Compound & Symmetry & Case & Method & Remark & Specific surface energy [J/m2] & experiment \\
\hline
InGa2AlAs4 & R3m & (11-20) surface, 8.3 Å film & PBE & - & 0.51 & - \\
wurtzite AlN & P63mc & (10-10) surface, 10.9 Å film & PBEsol & doubtful: it includes the strain energy of another functional's geometry & 2.27 & - \\
tetragonal LaC2 & I4/mmm & (110) surface, 8.4 Å film & PET-OMat-S (machine-learned potential) & - & 0.50 & - \\
AlSb & F-43m & (110) surface, 11.0 Å film & PBE & - & 0.55 & - \\
(110) Ni2AuSn surface & Fm-3m, no. 225 & slab thickness = 4.3 Å & PBEsol & - & 1.27 & - \\
(001) FeCo3 surface & C2/c, no. 15 & slab thickness = 4.0 Å & MACE-MPA-0 (machine-learned potential) & - & 2.02 & - \\
(10-10) LiZrTa surface & P63/mmc, no. 194 & slab thickness = 8.2 Å & optB88-vdW & doubtful: it includes the strain energy of another functional's geometry & 1.53 & - \\
(10-10) Mg3Li2Au surface & P-3m1, no. 164 & slab thickness = 12.0 Å & SevenNet-0 (machine-learned potential) & - & 0.60 & - \\
(100) KCu3S2 surface & C2/m, no. 12 & slab thickness = 6.6 Å & PBE+D3 & doubtful: it includes the strain energy of another functional's geometry & 0.67 & - \\
In2Te5 & I4/m & (100) surface, 8.0 Å film & PBEsol & - & 0.24 & - \\
(11-20) Zn2SSe surface & R3m, no. 160 & slab thickness = 5.8 Å & r2SCAN+rVV10 & doubtful: it includes the strain energy of another functional's geometry & 0.62 & - \\
Ca4Sb2Se & P-6m2 & (11-20) surface, 7.4 Å film & MACE-MPA-0 (machine-learned potential) & - & 0.55 & - \\
(10-10) hexagonal Na3Sb surface & - & slab thickness = 9.3 Å & PBE & - & 0.60 & - \\
(010) RuTiO4 surface & Cmmm, no. 65 & slab thickness = 13.3 Å & CHGNet 0.3.0 (machine-learned potential) & - & 0.39 & - \\
(010) Ti2SiGe surface & C2/m, no. 12 & slab thickness = 7.3 Å & PBE & doubtful: it includes the strain energy of another functional's geometry & 1.45 & - \\
(11-20) PTaC2 surface & R3m, no. 160 & slab thickness = 12.1 Å & PET-OMAD-S (machine-learned potential) & doubtful: the cells may differ in a second way, such as a distortion that only some of them made, so their differences needn't come from the stated change & 1.66 & - \\
(111) Ni surface & Fm-3m, no. 225 & slab thickness = 6.0 Å & EAM (force field) & - & 1.44 & Ni (Fm-3m): mean surface energy 1.82 J/m² \\
(101) MnFe surface & P4/mmm, no. 123 & slab thickness = 11.9 Å & MEAM (force field) & - & 1.65 & - \\
(010) WTa3O8 surface & Cmmm, no. 65 & slab thickness = 3.5 Å & PBE & - & 1.18 & - \\
PtNiGe2 & P21/c & (010) surface, 14.8 Å film & r2SCAN & doubtful: it includes the strain energy of another functional's geometry & 1.22 & - \\
(11-20) MgZn4S4Se surface & R3m, no. 160 & slab thickness = 7.8 Å & PET-MAD-S 1.6+D3(BJ) (machine-learned potential) & - & 0.61 & - \\
(001) GaAl2 surface & C2/c, no. 15 & slab thickness = 9.2 Å & LDA & doubtful: it includes the strain energy of another functional's geometry & 0.87 & - \\
(001) NaCl-type AlAs surface & - & slab thickness = 13.1 Å & PBE+D3(BJ) & doubtful: it includes the strain energy of another functional's geometry & 0.75 & - \\
(100) LaMnRuSi2 surface & I-4m2, no. 119 & slab thickness = 4.1 Å & WC & doubtful: it includes the strain energy of another functional's geometry & 2.03 & - \\